ordered Ca0.5Ba0.5H2 (P-6m2), cell parameters taken from CaPbH4 by DFT-LDA → mean distance to the nearest neighbour 2.238 Å, mean distance from the Ba site to its 3 nearest neighbours 2.217 Å
YInAl2O6 (R32), cell parameters taken from LaYAl2O6 by DFT (PBEsol) → mean distance to the nearest neighbour 1.974 Å, mean distance from the In site to its 3 nearest neighbours 2.128 Å
ordered Sc0.5In0.25Al0.25N (R-3m), ε = +2% along [0001], all other strain components zero by DFT (PBEsol) → mean distance to the nearest neighbour 2.203 Å, shortest distance from Sc to its first shell of neighbours 2.221 Å, longest distance from Sc to its first shell of neighbours 2.245 Å
ordered Sn0.5Si0.5O2 (I41md), cell parameters taken from SnGeO4 by DFT (PBE) → mean distance to the nearest neighbour 1.863 Å, mean distance from the Si site to its 6 nearest neighbours 1.908 Å
AlIn2Ga3As6 (Cm), +1.2% [001]/[010] shear strain by DFT (PBEsol) → mean distance to the nearest neighbour 2.475 Å, shortest distance from As to its first shell of neighbours 2.423 Å, longest distance from As to its first shell of neighbours 2.618 Å
Fe5Mo3 (Im-3m), +3.6% biaxial strain in (111), no Poisson relaxation by DFT (PBE) → mean distance to the nearest neighbour 2.571 Å, shortest distance from Mo to its first shell of neighbours 2.571 Å, longest distance from Mo to its first shell of neighbours 2.653 Å
Nb6PtPd (P4/mmm), cell parameters taken from V6PtPd by DFT (PBE) → mean distance to the nearest neighbour 2.626 Å, mean distance from the Nb site to its 14 nearest neighbours 2.802 Å
SnGeSi2O8 (Imm2), +2.4% biaxial strain in the (100) plane, other dimensions held by DFT (PBEsol) → mean distance to the nearest neighbour 1.836 Å, shortest distance from Ge to its first shell of neighbours 1.897 Å, longest distance from Ge to its first shell of neighbours 1.968 Å
TaMo3S8 (Pmm2), ε = -2.4% along [001], all other strain components zero by r²SCAN+D3(BJ) → mean distance to the nearest neighbour 2.396 Å, shortest distance from Ta to its first shell of neighbours 2.425 Å, longest distance from Ta to its first shell of neighbours 2.426 Å
Mg2PI (R3m), cell parameters taken from Mg2PBr by PBE+D3(BJ) → mean distance to the nearest neighbour 2.494 Å, mean distance from the I site to its 3 nearest neighbours 2.831 Å
ordered ZrGe0.5Si0.5O4 (I-4), ε = +1.6% along [100], all other strain components zero by DFT (PBE) → mean distance to the nearest neighbour 1.809 Å, shortest distance from Si to its first shell of neighbours 1.680 Å, longest distance from Si to its first shell of neighbours 1.681 Å
MnZnO2 (P3m1), ε = +1.6% along [1-100], all other strain components zero by DFT (PBEsol) (remark: not the ground state) → mean distance to the nearest neighbour 2.015 Å, shortest distance from O to its first shell of neighbours 1.994 Å, longest distance from O to its first shell of neighbours 2.058 Å
cubic indium(III) arsenide (F-43m), ε = +2% along [001], all other strain components zero by DFT (PBEsol) → mean distance to the nearest neighbour 2.654 Å, shortest distance from As to its first shell of neighbours 2.654 Å, longest distance from As to its first shell of neighbours 2.654 Å
CoSBr, two-dimensional crystal by DFT-LDA → mean distance to the nearest neighbour 2.244 Å, height between the outermost atoms 5.331 Å, lattice constant a 3.325 Å, lattice constant b 4.292 Å, mean distance from the Co site to its 6 nearest neighbours 2.255 Å
In4Se3S (Cm), +3% biaxial strain in the (100) plane, other dimensions held by PBE+D3(BJ) → mean distance to the nearest neighbour 2.647 Å, shortest distance from Se to its first shell of neighbours 2.683 Å, longest distance from Se to its first shell of neighbours 2.703 Å
Sb4Ga2Se6Te3, two-dimensional crystal, biaxial strain ε_∥ = +1% by DFT (PBE) → mean distance to the nearest neighbour 2.628 Å, height between the outermost atoms 8.762 Å, shortest distance from Se to its first shell of neighbours 2.414 Å, longest distance from Se to its first shell of neighbours 2.994 Å
Zr2NbN3 (P-3m1), +2% biaxial strain in the (0001) plane, other dimensions held by DFT (PBEsol) → mean distance to the nearest neighbour 2.267 Å, shortest distance from Nb to its first shell of neighbours 2.248 Å, longest distance from Nb to its first shell of neighbours 2.248 Å
CaCo2P2 (I4/mmm), cell parameters taken from LaCo2P2 by DFT (PBE) → mean distance to the nearest neighbour 2.403 Å, mean distance from the Ca site to its 22 nearest neighbours 3.413 Å
HfMoTe4, two-dimensional crystal, cell parameters taken from TiMoTe4 by DFT (PBEsol) → mean distance to the nearest neighbour 2.759 Å, height between the outermost atoms 3.999 Å, mean distance from the Hf site to its 6 nearest neighbours 2.842 Å
LaAlO3 (I4/mcm), +3% uniaxial strain along [001], other dimensions held by DFT (PBE) → mean distance to the nearest neighbour 2.062 Å, shortest distance from Al to its first shell of neighbours 1.926 Å, longest distance from Al to its first shell of neighbours 1.975 Å
CdInAlO4 (R3m), +6.75% shear strain between [11-20] and [0001] by DFT (PBE) → mean distance to the nearest neighbour 2.020 Å, shortest distance from Cd to its first shell of neighbours 2.176 Å, longest distance from Cd to its first shell of neighbours 2.209 Å
ScGaAl2P4 (P4/mmm), +3% biaxial strain in (001), no Poisson relaxation by r2SCAN meta-GGA → mean distance to the nearest neighbour 2.532 Å, shortest distance from Sc to its first shell of neighbours 2.652 Å, longest distance from Sc to its first shell of neighbours 2.671 Å
BaSrTi2O6 (Cm), +3% shear strain between [100] and [010] by r2SCAN meta-GGA → mean distance to the nearest neighbour 2.067 Å, shortest distance from O to its first shell of neighbours 1.865 Å, longest distance from O to its first shell of neighbours 2.164 Å
LuCu6Al6 (Immm), +1.6% biaxial strain in (001), no Poisson relaxation by DFT (PBE) → mean distance to the nearest neighbour 2.618 Å, shortest distance from Cu to its first shell of neighbours 2.536 Å, longest distance from Cu to its first shell of neighbours 2.766 Å